Simulation summary

## FeLi4O6Te [C2, no. 5]
r²SCAN+U results
per-atom electron population of the occupied O(2p) states: 5.2
centroid of the occupied O 2p PDOS (E_VBM = 0): -4.17 eV

## RhSc2Sn6 [Cmmm, no. 65]
r2SCAN meta-GGA results
per-atom electron population of the occupied Sc(3d) states: 1.9
barycentre of the filled part of the Sc 3d band referenced to the Fermi energy: -1.63 eV
per-atom electron population of the occupied Rh(4d) states: 8.5
barycentre of the filled part of the Rh 4d band referenced to the Fermi energy: -2.62 eV
per-atom electron population of the occupied Sn(5s) states: 1.4
barycentre of the filled part of the Sn 5s band referenced to the Fermi energy: -7.42 eV

## AlBa2Ge3Zn4 [P-4m2, no. 115]
r2SCAN meta-GGA results
per-atom electron population of the occupied Ba(5p) states: 6.0
barycentre of the filled part of the Ba 5p band referenced to the Fermi energy: -13.45 eV
per-atom electron population of the occupied Zn(3d) states: 10
barycentre of the filled part of the Zn 3d band referenced to the Fermi energy: -7.51 eV
per-atom electron population of the occupied Al(3p) states: 2.7
barycentre of the filled part of the Al 3p band referenced to the Fermi energy: -2.74 eV

## Br5KNOOs [P-1, no. 2]
r²SCAN+rVV10 results
per-atom electron population of the occupied N(2p) states: 2.6
centroid of the occupied N 2p PDOS (E_VBM = 0): -7.92 eV
per-atom electron population of the occupied Br(4p) states: 5.3
centroid of the occupied Br 4p PDOS (E_VBM = 0): -1.64 eV

## Al2HfPt4Sc [P-6m2, no. 187]
r2SCAN meta-GGA results
per-atom electron population of the occupied Al(3p) states: 2.3
barycentre of the filled part of the Al 3p band referenced to the Fermi energy: -3.70 eV

## InRhSc4Zn2 [R-3m, no. 166]
r2SCAN meta-GGA results
per-atom electron population of the occupied In(5s) states: 1.3
barycentre of the filled part of the In 5s band referenced to the Fermi energy: -6.13 eV
per-atom electron population of the occupied In(5p) states: 3.0
barycentre of the filled part of the In 5p band referenced to the Fermi energy: -2.42 eV

## AgAu2Pt [P4/mmm, no. 123]
r2SCAN meta-GGA results
per-atom electron population of the occupied Pt(5d) states: 9.3
barycentre of the filled part of the Pt 5d band referenced to the Fermi energy: -2.23 eV
per-atom electron population of the occupied Ag(4d) states: 9.8
barycentre of the filled part of the Ag 4d band referenced to the Fermi energy: -4.32 eV
per-atom electron population of the occupied Au(5d) states: 9.7
barycentre of the filled part of the Au 5d band referenced to the Fermi energy: -4.09 eV

## Ag5In4Sr2 [Fmmm, no. 69]
r2SCAN meta-GGA results
per-atom electron population of the occupied Ag(4d) states: 9.8
barycentre of the filled part of the Ag 4d band referenced to the Fermi energy: -5.13 eV
per-atom electron population of the occupied In(5s) states: 1.4
barycentre of the filled part of the In 5s band referenced to the Fermi energy: -5.77 eV
per-atom electron population of the occupied In(5p) states: 2.7
barycentre of the filled part of the In 5p band referenced to the Fermi energy: -2.56 eV

## Ge4Ir3La2Ni [P-4m2, no. 115]
r2SCAN meta-GGA results
per-atom electron population of the occupied Ir(5d) states: 8.1
barycentre of the filled part of the Ir 5d band referenced to the Fermi energy: -2.93 eV
per-atom electron population of the occupied Ge(4s) states: 1.4
barycentre of the filled part of the Ge 4s band referenced to the Fermi energy: -9.25 eV
per-atom electron population of the occupied Ge(4p) states: 2.8
barycentre of the filled part of the Ge 4p band referenced to the Fermi energy: -3.73 eV

## Ca3P6Pa2Pu [C2/m, no. 12]
r2SCAN meta-GGA results
per-atom electron population of the occupied P(3p) states: 4.0
barycentre of the filled part of the P 3p band referenced to the Fermi energy: -2.64 eV

## Ba2SeTe [R3m, no. 160]
r²SCAN+rVV10 results
per-atom electron population of the occupied Se(4p) states: 5.5
centroid of the occupied Se 4p PDOS (E_VBM = 0): -1.11 eV

## BHO4Zn2 [P21, no. 4]
r2SCAN meta-GGA results
per-atom electron population of the occupied O(2p) states: 5.2
centroid of the occupied O 2p PDOS (E_VBM = 0): -3.10 eV

## LaMg2Sn [P4/mmm]
r2SCAN meta-GGA results
per-atom electron population of the occupied La(5d) states: 2.9
barycentre of the filled part of the La 5d band referenced to the Fermi energy: -1.70 eV
per-atom electron population of the occupied La(4f) states: 0.1
barycentre of the filled part of the La 4f band referenced to the Fermi energy: -1.13 eV
per-atom electron population of the occupied Sn(5s) states: 1.5
barycentre of the filled part of the Sn 5s band referenced to the Fermi energy: -7.27 eV

## Br5Cs2OU [I4mm, no. 107]
r²SCAN+U results
per-atom electron population of the occupied O(2p) states: 4.3
centroid of the occupied O 2p PDOS (E_VBM = 0): -2.78 eV
per-atom electron population of the occupied Br(4p) states: 5.4
centroid of the occupied Br 4p PDOS (E_VBM = 0): -1.48 eV

## Sc5Ge3 [I4/mcm]
r2SCAN meta-GGA results
per-atom electron population of the occupied Sc(3d) states: 1.8
barycentre of the filled part of the Sc 3d band referenced to the Fermi energy: -1.70 eV
per-atom electron population of the occupied Ge(4s) states: 1.4
barycentre of the filled part of the Ge 4s band referenced to the Fermi energy: -8.75 eV
per-atom electron population of the occupied Ge(4p) states: 3.4
barycentre of the filled part of the Ge 4p band referenced to the Fermi energy: -2.62 eV

## Cs3HO8Se2 [C2/c, no. 15]
r2SCAN meta-GGA results
per-atom electron population of the occupied Cs(5p) states: 6.0
centroid of the occupied Cs 5p PDOS (E_VBM = 0): -5.52 eV
per-atom electron population of the occupied H(1s) states: 0.4
centroid of the occupied H 1s PDOS (E_VBM = 0): -6.93 eV
per-atom electron population of the occupied Se(4p) states: 1.4
centroid of the occupied Se 4p PDOS (E_VBM = 0): -4.72 eV

## PbHgNpBr6 [P-31c]
r²SCAN+rVV10 results
per-atom electron population of the occupied Np(5f) states: 3.9
centroid of the occupied Np 5f PDOS (E_VBM = 0): -1.69 eV
per-atom electron population of the occupied Br(4p) states: 5.3
centroid of the occupied Br 4p PDOS (E_VBM = 0): -2.95 eV

## S16SrTi8 [P-3m1, no. 164]
r²SCAN+rVV10 results
per-atom electron population of the occupied Ti(3d) states: 2.6
per-atom electron population of the occupied S(3p) states: 4.6
barycentre of the filled part of the S 3p band referenced to the Fermi energy: -3.57 eV

## barium hexafluorohafnate [R-3m, no. 166]
r2SCAN meta-GGA results
per-atom electron population of the occupied Ba(5p) states: 6.0
centroid of the occupied Ba 5p PDOS (E_VBM = 0): -8.45 eV
per-atom electron population of the occupied Hf(5d) states: 1.5
centroid of the occupied Hf 5d PDOS (E_VBM = 0): -2.46 eV
per-atom electron population of the occupied F(2p) states: 5.6
centroid of the occupied F 2p PDOS (E_VBM = 0): -1.44 eV

## NiO6Pb2Pd [R3, no. 146]
r²SCAN+U results
per-atom electron population of the occupied Pd(4d) states: 7.9
centroid of the occupied Pd 4d PDOS (E_VBM = 0): -4.46 eV
per-atom electron population of the occupied O(2p) states: 4.9
centroid of the occupied O 2p PDOS (E_VBM = 0): -3.64 eV

## Rb3Mn2Br7 [I4/mmm]
r²SCAN+U+rVV10 results
per-atom electron population of the occupied Rb(4p) states: 6.0
centroid of the occupied Rb 4p PDOS (E_VBM = 0): -9.46 eV
per-atom electron population of the occupied Mn(3d) states: 5.2
centroid of the occupied Mn 3d PDOS (E_VBM = 0): -2.98 eV
per-atom electron population of the occupied Br(4p) states: 5.7
centroid of the occupied Br 4p PDOS (E_VBM = 0): -1.48 eV

## RbLi6SbO6 [R-3m]
r2SCAN meta-GGA results
per-atom electron population of the occupied Rb(4p) states: 5.9
centroid of the occupied Rb 4p PDOS (E_VBM = 0): -9.85 eV
per-atom electron population of the occupied Sb(5s) states: 0.7
centroid of the occupied Sb 5s PDOS (E_VBM = 0): -7.07 eV
per-atom electron population of the occupied Sb(5p) states: 1.1
centroid of the occupied Sb 5p PDOS (E_VBM = 0): -3.85 eV

## Ag3As2O8 [P-1, no. 2]
r2SCAN meta-GGA results
per-atom electron population of the occupied Ag(4d) states: 9.4
barycentre of the filled part of the Ag 4d band referenced to the Fermi energy: -3.03 eV
per-atom electron population of the occupied As(4s) states: 0.5
barycentre of the filled part of the As 4s band referenced to the Fermi energy: -9.46 eV
per-atom electron population of the occupied As(4p) states: 1.2
barycentre of the filled part of the As 4p band referenced to the Fermi energy: -5.58 eV

## Ba3MoO15Ta4 [P4/mbm, no. 127]
r²SCAN+U results
per-atom electron population of the occupied O(2p) states: 5.0
barycentre of the filled part of the O 2p band referenced to the Fermi energy: -4.58 eV

## AcCsF6Zn [Imma, no. 74]
r2SCAN meta-GGA results
per-atom electron population of the occupied Cs(5p) states: 5.9
centroid of the occupied Cs 5p PDOS (E_VBM = 0): -5.49 eV
per-atom electron population of the occupied Zn(3d) states: 10
centroid of the occupied Zn 3d PDOS (E_VBM = 0): -2.99 eV
per-atom electron population of the occupied Ac(6d) states: 0.8
centroid of the occupied Ac 6d PDOS (E_VBM = 0): -3.19 eV

## CuF4Pb [I4/mcm, no. 140]
r²SCAN+U results
per-atom electron population of the occupied Pb(6s) states: 1.9
centroid of the occupied Pb 6s PDOS (E_VBM = 0): -4.44 eV
per-atom electron population of the occupied Pb(6p) states: 0.6
centroid of the occupied Pb 6p PDOS (E_VBM = 0): -3.77 eV
per-atom electron population of the occupied Cu(3d) states: 9.1
centroid of the occupied Cu 3d PDOS (E_VBM = 0): -3.23 eV

## HfSn2Zr9 [P4/mmm, no. 123]
r2SCAN meta-GGA results
per-atom electron population of the occupied Sn(5p) states: 3.1
barycentre of the filled part of the Sn 5p band referenced to the Fermi energy: -2.91 eV

## AgLa6Te8 [R-3, no. 148]
r²SCAN+rVV10 results
per-atom electron population of the occupied Ag(4d) states: 9.9
barycentre of the filled part of the Ag 4d band referenced to the Fermi energy: -5.14 eV
per-atom electron population of the occupied La(5d) states: 2.1
per-atom electron population of the occupied La(4f) states: 0.2
barycentre of the filled part of the La 4f band referenced to the Fermi energy: -2.53 eV
per-atom electron population of the occupied Te(5s) states: 1.6

## La3NiSn7 [Amm2, no. 38]
r2SCAN meta-GGA results
per-atom electron population of the occupied Sn(5s) states: 1.4
barycentre of the filled part of the Sn 5s band referenced to the Fermi energy: -7.21 eV
per-atom electron population of the occupied Sn(5p) states: 2.5
barycentre of the filled part of the Sn 5p band referenced to the Fermi energy: -2.54 eV

## GaSb3Sr3 [P21/c, no. 14]
r²SCAN+rVV10 results
per-atom electron population of the occupied Ga(4s) states: 1.2
centroid of the occupied Ga 4s PDOS (E_VBM = 0): -7.20 eV
per-atom electron population of the occupied Ga(4p) states: 2.2
per-atom electron population of the occupied Sb(5s) states: 1.7
centroid of the occupied Sb 5s PDOS (E_VBM = 0): -8.73 eV
per-atom electron population of the occupied Sb(5p) states: 4.4

## GaMg12Pd6 [R-3, no. 148]
r2SCAN meta-GGA results
per-atom electron population of the occupied Pd(4d) states: 9.6
barycentre of the filled part of the Pd 4d band referenced to the Fermi energy: -3.14 eV
per-atom electron population of the occupied Ga(4s) states: 1.5
barycentre of the filled part of the Ga 4s band referenced to the Fermi energy: -6.75 eV
per-atom electron population of the occupied Ga(4p) states: 3.3
barycentre of the filled part of the Ga 4p band referenced to the Fermi energy: -2.99 eV

## BaNd2O5Pt [P4/mbm, no. 127]
r2SCAN meta-GGA results
per-atom electron population of the occupied Ba(5p) states: 5.9
centroid of the occupied Ba 5p PDOS (E_VBM = 0): -12.12 eV
per-atom electron population of the occupied Nd(5d) states: 1.3
centroid of the occupied Nd 5d PDOS (E_VBM = 0): -3.35 eV
per-atom electron population of the occupied Pt(5d) states: 8.3
centroid of the occupied Pt 5d PDOS (E_VBM = 0): -2.54 eV